Calculated properties

When LuNaTe2 (space group P-3m1, #164) is calculated with HSE06, the calculated minimum direct band gap is 2.85 eV, the calculated band gap in the presence of spin-orbit coupling is 1.56 eV and the calculated direct band gap with SOC is 2.48 eV.

We ran r²SCAN on Au2Ti2C (space group R-3m, #166) and found that its shear modulus G is 64.4 GPa, its tensile modulus is 170 GPa, its Poisson's ratio is 0.32, its ρ_calc is 11.3 g/cm³, its K is 156 GPa and its universal anisotropy index (5G_V/G_R + K_V/K_R − 6) is 0.26.

When GdTlTe2 (space group R-3m, #166) is calculated with r2SCAN+rVV10 shifted to the HSE06 gap, the refractive index at 589 nm (E ⊥ c) is 3.64 and the refractive index for 589 nm light polarised parallel to the c-axis is 3.65.

When ferric antimonate (space group I-4m2, #119) is calculated with r2SCAN+U, the ⟨q_Bader⟩(Fe) is 1.95 e, the ⟨q_Bader⟩(Sb) is 3.13 e and the ⟨q_Bader⟩(O) is -1.27 e.

We ran r²SCAN on Mn3Nd2Sb4S12 (space group P-1, #2) and found that its energy separation to the next valence band of the same spin is 0.09 eV.

When Ga2Ag4Sr3 (space group C2/m, #12) is calculated with r²SCAN, the ρλ along the worst axis is 39.1 ×10⁻¹⁶ Ω m².

When CaCs2Br4 (space group I4/mmm, #139) is calculated with r2SCAN+rVV10, the minimum calcium–bromine bond distance d_min is 2.81 Å and the minimum cesium–bromine bond distance d_min is 3.54 Å.

When CsMg4SbAs2 (space group P4/mmm) is calculated with r2SCAN+rVV10, the electron occupation of the 4s subshell per arsenic atom is 1.8, the occupied As 4s band centre relative to the VBM is -9.64 eV, the electron occupation of the 4p subshell per arsenic atom is 4.9 and the occupied As 4p band centre relative to the VBM is -1.33 eV.

When Cu5YLa4 (space group P4/mmm, #123) is calculated with r²SCAN, the ρλ along the worst axis is 16.6 ×10⁻¹⁶ Ω m².

We ran r²SCAN on Al5Ag4Ba2Li (space group Amm2, #38) and found that its density of states at the Fermi level is 0.39 per eV per atom.

We ran HSE06 on Li6Be3B4O12 (space group P-1, #2) and found that its calculated energy band gap is 7.47 eV.

We ran r2SCAN+rVV10 on FrUZrTe5 (space group Pmma) and found that its N(E_F) with SOC is 0.37 per eV per atom.

When CoMnGaO4 (space group P4122) is calculated with r2SCAN+U, the effective hole mass parallel to the ab plane is 9.4 m0 and the c-axis hole effective mass is 1.1 m0.

We ran r²SCAN on Pt6Ba2GeB (space group R-3m, #166) and found that its partial DOS of Ba 5d states at E_F per eV and Ba atom is 0.17, its partial DOS of Pt 5d states at E_F per eV and Pt atom is 0.18, its partial DOS of Ge 4s states at E_F per eV and Ge atom is 0.010, its partial DOS of Ge 4p states at E_F per eV and Ge atom is 0.18 and its partial DOS of B 2p states at E_F per eV and B atom is 0.21.

We ran r²SCAN on Zn6Mg5Sr3 (space group Immm, #71) and found that its optical dielectric constant (real part, 633 nm) is -11 and its imaginary part of the dielectric constant at a wavelength of 633 nm is 15.

We ran r²SCAN on Al2Au4Ag3 (space group C2/m, #12) and found that its Bader volume averaged over Ag sites is 15.9 Å3, its Bader volume averaged over Au sites is 21.8 Å3 and its Bader volume averaged over Al sites is 8.1 Å3.

When C14H11N5 (space group P-1, #2) is calculated with r2SCAN+rVV10, the electron occupation of the 2p subshell per carbon atom is 2.7, the occupied C 2p band centre relative to the VBM is -4.79 eV, the electron occupation of the 1s subshell per hydrogen atom is 0.7, the occupied H 1s band centre relative to the VBM is -5.28 eV, the electron occupation of the 2p subshell per nitrogen atom is 3.6 and the occupied N 2p band centre relative to the VBM is -3.57 eV.

When Sc2Sr3O6 (space group I4/mmm, #139) is calculated with r2SCAN shifted to the HSE06 gap, the refractive index at 589 nm (E ⊥ c) is 1.91 and the refractive index for 589 nm light polarised parallel to the c-axis is 1.95.

When Rh5WMg4 (space group P4/mmm, #123) is calculated with r²SCAN, the spectral width of the hyperbolic regime is 0.00 eV and the interband ε_2 averaged over 800–2500 nm is 36.

We ran r2SCAN+rVV10 on In3SrK3I8 (space group R-3m, #166) and found that its Sr quadrupolar coupling constant C_Q (absolute value) is 0.094 MHz, its highest NQR transition frequency for Sr is 0.016 MHz, its principal component of the electric field gradient at the indium site is -0.69 ×10²¹ V/m², its EFG asymmetry (In) is 0.95, its In quadrupolar coupling constant C_Q (absolute value) is 12.8 MHz and its highest NQR transition frequency for In is 1.97 MHz.

We ran r²SCAN on AgBaSi2 (space group Cmcm, #63) and found that its d_NN(Si–Si) is 2.37 Å, its minimum silver–silicon bond distance d_min is 2.60 Å and its minimum barium–silicon bond distance d_min is 3.41 Å.

We ran HSE06 on VLaCa2N4 (space group Pmn21, #31) and found that its calculated minimum direct band gap is 2.77 eV and its calculated band gap in the presence of spin-orbit coupling is 2.76 eV.

When In6Er11Ge4 (space group I4/mmm, #139) is calculated with r²SCAN, the electron occupation of the 5d subshell per erbium atom is 2.0, the occupied Er 5d band centre relative to E_F is -1.89 eV, the electron occupation of the 5s subshell per indium atom is 1.1, the occupied In 5s band centre relative to E_F is -5.62 eV, the electron occupation of the 5p subshell per indium atom is 2.4 and the occupied In 5p band centre relative to E_F is -2.06 eV.

When Rh3Mg (space group Imm2, #44) is calculated with r²SCAN (remark: metallic, and in good metals electrons carry most of the heat), the Pugh ratio (K/G) is 2.18, the longitudinal sound velocity is 5.79 km s⁻¹, the transverse wave speed c_T is 3.08 km s⁻¹, the average sound velocity is 3.45 km s⁻¹, the Debye temperature is 424 K and the lower limit of lattice thermal conductivity is 1.1 W/m-K.